First-principles data

We ran GGA-PBEsol on Si randomly substituted for Co in CoSi<sub>2</sub> [Fm-3m] (defect-to-lattice-site ratio 2.9:100, corresponding to 9% of the cobalt positions) and found that its density of states at the Fermi level is 0.27 states/(eV atom).

We ran LDA on PBEsol geometries on amorphous Al3Ir (melt-quenched) (remark: a learned potential made the glass) and found that its density of states at the Fermi level is 0.28 states/(eV atom) and its energy above the P63/mmc crystal is 0.158 eV/atom.

When antisite mixing between the sublattices of Pd<sub>2</sub>Si [P-62m] (LRO parameter 0.76, ordered = 1, random = 0) is calculated with GGA-PBEsol (remark: the lattice partly rebuilt itself on relaxing; a cell changed shape, which a film might not allow; not fully relaxed), the density of states at the Fermi level is 0.28 states/(eV atom) and the energy above the perfect crystal is 0.148 eV/atom.

We ran GGA-PBEsol on Ti randomly substituted for Si in TiSi [Pnma] (defect-to-lattice-site ratio 12.0:100, corresponding to 24% of the silicon positions) (remark: run without spin, though such a defect may be magnetic; the lattice partly rebuilt itself on relaxing; a cell changed shape, which a film might not allow) and found that its density of states at the Fermi level is 0.81 states/(eV atom).

When Mo randomly substituted for Hf in HfN [Fm-3m] (defect-to-lattice-site ratio 2.9:100, corresponding to 6% of the hafnium positions) is calculated with GGA-PBEsol, the density of states at the Fermi level is 0.29 states/(eV atom).

When a free-standing 1.16 nm thick (100) film of TaP [I41md] (7 atomic layers) is calculated with PBEsol on rescaled r2SCAN geometries, the density of states at the Fermi level is 0.403 states/(eV atom).

When N atoms dispersed at random in the lattice interstices of Co [P6<sub>3</sub>/mmc] (3.1 for every 100 sites of the host lattice, starting from ferromagnetic order) is calculated with GGA-PBEsol, the density of states at the Fermi level is 0.87 states/(eV atom).

When O atoms dispersed at random in the lattice interstices of PtSi [Pnma] (c = 6.0/100 per lattice site) is calculated with r2SCAN on PBEsol geometries (remark: the perfect host distorts too; many defects may have changed form on relaxing), the density of states at the Fermi level is 0.22 states/(eV atom).

We ran RPBE on rescaled r2SCAN geometries on a freestanding 0.63-nm-diameter nanowire oriented along the [110] direction of NiSi<sub>2</sub> [Fm-3m] (wire stoichiometry Ni<sub>3</sub>Si<sub>6</sub>, 9 atoms in the 1D unit cell) and found that its density of states at the Fermi level is 0.347 states/(eV atom).

When O atoms dispersed at random in the lattice interstices of Ti [P6<sub>3</sub>/mmc] (c = 3.1/100 per lattice site) is calculated with GGA-PBEsol, the density of states at the Fermi level is 0.91 states/(eV atom).

When a freestanding 0.6-nm-diameter nanowire oriented along the [110] direction of Mo [Im-3m] (8 atoms in one repeat length) is calculated with PBEsol on rescaled r2SCAN geometries (remark: functionals differ widely on its moments), the density of states at the Fermi level is 2.66 states/(eV atom).

When structurally amorphous Ru<sub>2</sub>Si (liquid-quenched) is calculated with GGA-PBEsol (remark: a learned potential made the glass), the density of states at the Fermi level is 0.78 states/(eV atom) and the energy above the Pnma crystal is 0.176 eV/atom.

When a freestanding 0.96-nm-diameter nanowire oriented along the [100] direction of AlCo [Pm-3m] (wire stoichiometry Al<sub>9</sub>Co<sub>9</sub>, 18 atoms in the 1D unit cell) is calculated with r2SCAN on rescaled PBEsol geometries, the density of states at the Fermi level is 0.394 states/(eV atom).

We ran r2SCAN on PBEsol geometries on H atoms dispersed at random in the lattice interstices of AlIr [Pm-3m] (c = 6.1/100 per lattice site) (remark: a cell changed shape, which a film might not allow; not fully relaxed) and found that its density of states at the Fermi level is 0.26 states/(eV atom).

We ran LDA on PBEsol geometries on randomly placed Si atoms on Mo sites in MoSi2 [I4/mmm] (12.2 per 100 lattice sites, or 37% of the Mo sites) (remark: the lattice partly rebuilt itself on relaxing) and found that its density of states at the Fermi level is 0.33 states/(eV atom).

We ran r²SCAN on an unsupported 2.32-nm-thick nanosheet with (110) faces, made of AlRh [Pm-3m] (11-atomic-layer-thick film) and found that its density of states at the Fermi level is 0.243 states/(eV atom).